Simulation summary

When Ge$_{2}$Ti$_{2}$Te$_{5}$ (P$\bar{3}$m1) (+3% strain applied along the [11$\bar{2}$0] axis) is calculated with rev-vdW-DF2, the density of states within about 0.2 eV of the Fermi energy is 0.808 states/eV per atom, the strain energy E$_{s}$ is 4.297 meV/atom and the σ$_{uniaxial}$ (tensile > 0) is 1.602 GPa.
When Ag3Cd3Sn2 (Pmm2) is calculated with r2SCAN+rVV10, the density of states within about 0.2 eV of the Fermi energy is 0.293 states/eV per atom.
When HfNb$_{2}$TaC$_{4}$ (R3m) is calculated with DFT (LDA), the density of states within about 0.2 eV of the Fermi energy is 0.308 states/eV per atom.
When MnFePtNi (Pmmm) (uniaxial [100] strain of +3%, laterally clamped) is calculated with DFT-PBE, the density of states within about 0.2 eV of the Fermi energy is 1.088 states/eV per atom, the degree of spin polarisation around E$_{F}$ is -45.14 %, the largest atomic spin magnetic moment is 3.408 μ_B, the strain energy E$_{s}$ is 9.021 meV/atom and the σ$_{uniaxial}$ (tensile > 0) is 7.274 GPa.
We ran PBE+D3(BJ)+U on an isolated sheet of CuSnO$_{2}$ (uniaxial strain ε$_{xx}$ = +1%, x ∥ shortest lattice vector) (remark: doubtful) and found that its density of states within about 0.2 eV of the Fermi energy is 0.256 states/eV per atom.
When AgTaP$_{2}$ (R$\bar{3}$m) (under 10 GPa pressure) is calculated with DFT-PBEsol (remark: doubtful: the k-mesh, or the interpolation on it, may be too coarse), the density of states within about 0.2 eV of the Fermi energy is 0.337 states/eV per atom.
We ran r2SCAN+rVV10 on MoReS$_{2}$Se$_{2}$ (P$\bar{6}$m2) and found that its density of states within about 0.2 eV of the Fermi energy is 0.332 states/eV per atom, its degree of spin polarisation around E$_{F}$ is 62.04 % and its largest atomic spin magnetic moment is 0.720 μ_B.
We ran DFT-PBEsol on HfNbN$_{2}$ (P$\bar{6}$m2) (lattice parameters set to TiNbN$_{2}$ values) and found that its density of states within about 0.2 eV of the Fermi energy is 0.333 states/eV per atom and its avg. Fermi velocity v$_{F}$ is 3.915 10⁵ m/s.
We ran DFT-PBE on ZnGeSi2P4 (I-4) and found that its density of states within about 0.2 eV of the Fermi energy is 0.247 states/eV per atom.
We ran AM05 on TaMoC$_{2}$ (P4/mmm) (-2% strain applied along the [110] axis) and found that its density of states within about 0.2 eV of the Fermi energy is 0.445 states/eV per atom, its strain energy E$_{s}$ is 10.09 meV/atom and its σ$_{uniaxial}$ (tensile > 0) is -15.94 GPa.
When WC-type NbN (P-6m2) (+1.5% biaxial strain in the (11-20) plane, other dimensions held) is calculated with revPBE+SOC, the density of states within about 0.2 eV of the Fermi energy is 0.102 states/eV per atom.
We ran RPBE on Ta$_{3}$Hg (Pm$\bar{3}$m) and found that its density of states within about 0.2 eV of the Fermi energy is 1.275 states/eV per atom and its avg. Fermi velocity v$_{F}$ is 3.577 10⁵ m/s.
When khatyrkite (Al$_{2}$Cu) (biaxially strained by +1% in the (001) plane) is calculated with DFT-PBEsol (remark: doubtful: the k-mesh, or the interpolation on it, may be too coarse), the density of states within about 0.2 eV of the Fermi energy is 0.331 states/eV per atom.
When Li$_{3}$Ag$_{3}$Sn$_{2}$ (R3m) (+1% strain applied along the [1$\bar{1}$00] axis) is calculated with DFT (LDA), the density of states within about 0.2 eV of the Fermi energy is 0.256 states/eV per atom.
We ran rev-vdW-DF2 on 1T-TiSe$_{2}$ (under 3 GPa pressure) and found that its density of states within about 0.2 eV of the Fermi energy is 0.336 states/eV per atom and its avg. Fermi velocity v$_{F}$ is 4.222 10⁵ m/s.
When Pt$_{3}$Cd (Pm$\bar{3}$m) is calculated with SCAN, the density of states within about 0.2 eV of the Fermi energy is 0.918 states/eV per atom.
When MoRh (R$\bar{3}$m) (+2% (0001) biaxial strain, out-of-plane dimension fixed) is calculated with DFT-PBEsol, the density of states within about 0.2 eV of the Fermi energy is 0.928 states/eV per atom, the avg. Fermi velocity v$_{F}$ is 5.827 10⁵ m/s, the strain energy E$_{s}$ is 23.19 meV/atom and the average in-plane stress (σ$_{xx}$ + σ$_{yy}$)/2 (tensile > 0) is 12.42 GPa.
When theta-TaN is calculated with vdW-DF-cx, the density of states within about 0.2 eV of the Fermi energy is 0.035 states/eV per atom.
When CeCdCuO4 (I4mm) (+1.5% uniaxial strain along [110]) is calculated with LDA+U, the density of states within about 0.2 eV of the Fermi energy is 0.158 states/eV per atom.
We ran optB88-vdW on D022 TaPd$_{3}$ and found that its density of states within about 0.2 eV of the Fermi energy is 0.382 states/eV per atom and its avg. Fermi velocity v$_{F}$ is 5.142 10⁵ m/s.
When an isolated sheet of HfSnSe$_{2}$Te$_{2}$ (under an in-plane biaxial strain of -1%) is calculated with DFT-PBEsol, the density of states within about 0.2 eV of the Fermi energy is 0.246 states/eV per atom, the strain energy E$_{s}$ is 2.010 meV/atom and the average in-plane stress σ$_{2D}$ (+ tensile, − compressive) is -0.716 N/m.
We ran DFT-PBE on Cd$_{3}$PBi (Cmme) (under 1 GPa pressure) (remark: doubtful) and found that its density of states within about 0.2 eV of the Fermi energy is 0.317 states/eV per atom.
We ran WC on Ta$_{2}$NbGe$_{6}$ (C222) (biaxially strained by +2% in the (010) plane) and found that its density of states within about 0.2 eV of the Fermi energy is 0.394 states/eV per atom.
We ran DFT-PBE on MnCo$_{4}$Ni$_{3}$ (P$\bar{4}$m2) (+1% strain applied along the [001] axis) and found that its density of states within about 0.2 eV of the Fermi energy is 1.040 states/eV per atom, its degree of spin polarisation around E$_{F}$ is -53.58 %, its largest atomic spin magnetic moment is 3.012 μ_B, its strain energy E$_{s}$ is 0.517 meV/atom and its σ$_{uniaxial}$ (tensile > 0) is 1.632 GPa.